Simulation summary

Ti4AlBN2 (0001) surface (space group P63/mmc)
functional: r2SCAN
surface energy: 2.34 J/m²